* WC-type HfS (P-6m2), face: (0 0 1), rich: S: DFT (r2SCAN) γ_(001) (most stable termination, S-rich limit) 0.87 J/m^2, work function of the most stable (001) termination in the S-rich limit 5.71 eV